[PBEsol+SOC] Nb5Sb4 (space group #87): highest phonon energy = 33 meV
[DFT (r2SCAN)] C15 Al2Sc: highest phonon energy = 59 meV
[DFT (r2SCAN)] α-pentatantalum trisilicide: highest phonon energy = 61 meV
[PBEsol+SOC] YPdSn (space group P-62m): highest phonon energy = 25 meV
[PBEsol+SOC] CaPtIn2 (space group Cmcm): highest phonon energy = 25 meV
[DFT (r2SCAN)] WGe2 (space group Pnma): highest phonon energy = 36 meV
[PBEsol+SOC] Hf3C2N (space group #164): highest phonon energy = 86 meV
[DFT (r2SCAN)] Cu2Al3 (space group P-3m1): highest phonon energy = 46 meV
[DFT (r2SCAN)] Ru2SrGe2 (space group #139): highest phonon energy = 35 meV
[DFT (r2SCAN)] holmium tritelluride (space group #63): highest phonon energy = 20 meV
[PBEsol+SOC] PtMnTi2 (space group #123): highest phonon energy = 43 meV
[DFT (r2SCAN)] Al4CoCa2Ge2 (space group #139): highest phonon energy = 48 meV
[DFT (r2SCAN)] Al2Zr3 (space group #136): highest phonon energy = 49 meV
[DFT (r2SCAN)] cubic Laves phase dysprosium dialuminide: highest phonon energy = 49 meV
[DFT (r2SCAN)] Sn2Zr (space group #70): highest phonon energy = 27 meV
[DFT (r2SCAN)] Ru4Nb3Mg (space group #139): highest phonon energy = 42 meV